Q: What does HISS give for monoclinic SrMoO₃ (strontium molybdate(IV)) (C2/m, #12)?
A: The computed bandgap energy is 0.00 eV.

Q: What does HSE06 give for tetragonal TiGeTe (P4/nmm, #129)?
A: The computed bandgap energy is 0.00 eV.